Calculated properties

a parallel bilayer of MoSi2N4 in AbBcBbA BcCaCcB stacking, at -4% biaxial strain, sites lettered from the bottom, anions in capitals; LDA (remark: not checked against measurements); interlayer spacing between the facing atomic planes 3.014 Å; electrostatic potential step (vacuum above minus below) 79.9 mV; interlayer shear mode of rigid layers 14.0 cm-1; interlayer breathing mode of rigid layers 26.5 cm-1; mean electrostatic potential at the upper layer's atoms minus the lower's 77.7 mV
IGZO (P2/m), O vacancy defect (Vac_O), Ga and Zn ordered in rows, charge +1, spin 1/2, on the O site with 3 In and 1 Zn at a mean 2.12 Å, about Cs symmetry, nucleus: O with 1 Zn at 2.03 Å and 3 In at 2.13 to 2.19 Å, 3.94 Å from the atom with the most spin; HSE (remark: this charge is never the stable one); principal ¹⁷O hyperfine value (smallest in size) -59.9 MHz; principal ¹⁷O hyperfine value (middle in size) -61.2 MHz; principal ¹⁷O hyperfine value (largest in size) -90.8 MHz; core-polarization part of the isotropic ¹⁷O hyperfine coupling 6.80 MHz
hexagonal germanium dioxide, Al atom occupying a Ge lattice site (Al_Ge), charge 0, spin 1/2, about C1 symmetry, nucleus: Ge with 4 O at 1.71 to 1.75 Å, 3.48 Å from the atom with the most spin; HSE (remark: HSE06, which gave the structure, may spread the hole too far); quadrupole coupling eQVzz/h of ⁷³Ge 17.0 MHz; field-gradient asymmetry η 0.58; net spin on the atom (in its Voronoi cell) -0.001 electrons; net p spin on the atom (in its PAW sphere) -0.001 electrons
amorphous Ga-Zn oxide (Ga:Zn = 2:1), O atom (neighbours Ga at 1.90 Å (which has 3 O), Ga at 1.93 Å (5 O), Zn at 2.12 Å (4 O), Ga at 2.14 Å (5 O); 3.04 Å from the defect) at an O vacancy holding one H (charge 0; as H on metal; the missing O was bonded to 2 Ga and 2 Zn; nearest metals Ga at 1.8 Å, Ga at 2.0 Å, Zn at 2.1 Å, Zn at 2.7 Å and Zn at 2.8 Å); HSE06 on r2SCAN geometries (remark: not checked against measurements; a learned potential made the glass; this form is never the stable one in HSE06); isotropic ¹⁷O hyperfine coupling -85.0 MHz; principal ¹⁷O hyperfine value (smallest in size) -72.0 MHz; principal ¹⁷O hyperfine value (middle in size) -72.0 MHz; principal ¹⁷O hyperfine value (largest in size) -112 MHz
reaction Ni(tmeda)Cl2(g) + 1/3 (CH3)2NNH2(g) → Ni(s) + tmeda(g) + 2/3 HCN(g) + 2 HCl(g), tmeda: tetramethylethylenediamine; rev-vdW-DF2 (remark: this method missed its lab check, putting depositions too far uphill); electronic reaction energy 1.66 eV; reaction free energy with each gas at 1 bar (200 °C) -0.47 eV; reaction free energy with each gas at 1 bar (300 °C) -0.84 eV; reaction free energy with each gas at 1 bar (400 °C) -1.21 eV
β-Si₃N₄(0001) (6.0 NH₂/nm², 6.0 NH/nm²), C atom (in C4H12N2Si; bonded to 3 H and N; one of 3 alike) of the adsorbed product of the step N-SiH(NMe2)2* + H → N-SiH(NMe2)(NMeCH2)* + H2 (earlier: SiH(NMe2)3 binds at N-H and loses NMe2 as HNMe2), surface concentration Γ = 0.67 nm⁻²; r2SCAN+rVV10 (remark: the product may have lower forms); shortest bond length C-H 1.09 Å; longest bond length C-H 1.10 Å; bond length C-N 1.45 Å; height above the adsorbate-free surface's top heavy atom 4.0 Å
non-crystalline Ga-Zn oxide of metal composition Ga:Zn = 1:2, O atom (bonded to 1 Ga and 2 Zn; to 1 Ga and 3 Zn without the defect; 2.91 Å from the defect) at an O vacancy holding one H (charge -1; as H on metal; the missing O was bonded to 2 Ga and 1 Zn; nearest metals Zn at 1.8 Å, Ga at 1.9 Å, Ga at 2.1 Å, Zn at 2.7 Å and Ga at 3.4 Å); r²SCAN (remark: such values missed their lab check; a learned potential made the glass; metals trap two of the electrons, and in HSE06 such forms are almost never as stable as charge +1; the sign means little, as η is near 1); quadrupole coupling C_Q of ¹⁷O 3.29 MHz; field-gradient asymmetry η 1
amorphous In-Zn oxide (In:Zn = 1:3), O atom (bonded to 1 In and 3 Zn; 3.86 Å from the defect) at interstitial H (charge +1; as a hydroxyl; nearest metals Zn at 2.4 Å, Zn at 2.5 Å, In at 2.6 Å, In at 2.7 Å and In at 2.7 Å); r²SCAN (remark: not checked against measurements; a learned potential made the glass; without the cell's charged background, about 0.2 eV higher per unit of positive charge; with the core hole its sign may differ); initial-state O 1s binding-energy shift (relative to its element's mean in the defect-free film) -0.31 eV; initial-state O 1s binding-energy shift (relative to the same atom without the defect) 0.13 eV
aqueous conversion of [Ba(C2O4)(OH)(H2O)6]⁻ (dodecahedral, singlet, ligand bound by 1 carboxyl O) to [Ba(C2O4)(OH)(H2O)7]⁻ (capped square antiprismatic, singlet, ligand bound by 1 carboxyl O), balanced by liquid water; ligand, in any protonation state: oxalate; ωB97M-V/SMD//B3LYP-D4 with 12 explicit outer waters and a learned potential's vibrations (remark: not checked against measurements; unsure by about 10 kJ/mol); standard Gibbs energy change at 25 °C 4.0 kJ/mol
B diffusion along the Σ5 (001) twist GB in fcc Ir; GGA-PBEsol (remark: the same calculation in r2SCAN missed its lab check; may depend on the cell's width); activation energy including any defect formation (along [310]) 1.72 eV; activation energy in the easiest direction minus the bulk's -0.78 eV; activation energy in the easiest direction minus the bulk's, plus the segregation energy -2.27 eV
gas-phase ligand-exchange reaction ReCl₅ + SiH(CH₃)₃ → ReHCl₄ + SiCl(CH₃)₃; transition-state theory with Eckart tunneling on PBE0-D3(BJ)//ωB97X-D3(BJ) (remark: not checked against measurements; strong spin-orbit coupling is left out); log10 of the rate constant in cm³ molecule⁻¹ s⁻¹ (100 °C, high-pressure limit) -16.3; log10 of the rate constant in cm³ molecule⁻¹ s⁻¹ (200 °C, high-pressure limit) -16.0; log10 of the rate constant in cm³ molecule⁻¹ s⁻¹ (300 °C, high-pressure limit) -15.8; log10 of the rate constant in cm³ molecule⁻¹ s⁻¹ (400 °C, high-pressure limit) -15.6
the reaction H2* + I* → HI* + H* on Al/Cu-terminated θ-CuAl2(101); harmonic transition-state theory on RPBE//rev-vdW-DF2; log10 of the forward rate constant in s⁻¹ (200 °C, per site at unit coverages) -3.5; log10 of the forward rate constant in s⁻¹ (300 °C, per site at unit coverages) -1.2; log10 of the forward rate constant in s⁻¹ (400 °C, per site at unit coverages) 0.4; log10 of the backward rate constant in s⁻¹ (300 °C, per site at unit coverages) 12.1
C2H5 adsorbed on Rh(111) precovered with 1.9 (Cp) per nm², 1.57 nm² cell; rev-vdW-DF2; shortest bond from adsorbate C to surface Rh 2.09 Å; longest C-H bond length within the adsorbate 1.11 Å; C-C bond length within the adsorbate 1.52 Å
phosphorus (Cmce), black phosphorus structure, a < c < b, uniaxial tension along [100], other stresses relaxed; r2SCAN+rVV10; volume change (at 1% tensile strain) 0.1 %; volume change (at 2.5% tensile strain) 0.1 %; volume change (at 5% tensile strain) -0.3 %; volume change (at 7.5% tensile strain) -1.3 %; volume change (at 10% tensile strain) -2.4 %; volume change (at 12.5% tensile strain) -3.2 %
intermetallic Pd₂Al₃ (P3̄m1), freestanding 3.1 nm thick membrane with (0001) surface orientation, made, 30-atomic-layer slab, both surfaces Al-terminated, unrelaxed spacing of 1.02 Å to the subsurface Pd layer, T = 300 K, transport along [11̄00]; PBEsol + non-self-consistent spin-orbit coupling on rescaled r2SCAN geometries (remark: not checked against measurements); ballistic conductance per width 21.6 G₀/nm; ballistic conductance per cross-sectional area 0.543 ×10¹⁵ S/m²; ratio to the bulk's ballistic conductance per area 0.958; ratio to the bulk's conductivity (at the same constant relaxation time) 0.895
hydroxylated α-cristobalite SiO₂(101) (single silanols, 4.9 OH/nm²), band of the Si-O stretch of OH bonded to Si (mixed with the bend of OH bonded to Si; motion of the slab's own bonds; the higher in wavenumber of 2 such; 5 modes per cell) at the reacting site after the step O-MoOCl3* + H → O-MoOCl2* + HCl (earlier: MoOCl4 binds at O-H and loses Cl as HCl), cell area 1.6 nm²; r2SCAN+rVV10 (remark: not checked against measurements; the product may have lower forms); infrared intensity (per cell, field normal to the surface) 17 km/mol